First-principles data

formula & space group & theory & energy of mixing from BSb and BP in the F-43m structure [meV/atom] \\
\hline
B₄Sb₃P & P4̄3m & PET-OMAD-S+D3(BJ) (machine-learned potential) & 72.35 \\
B₄SbP₃ & P4̄3m & LDA & 110.9 \\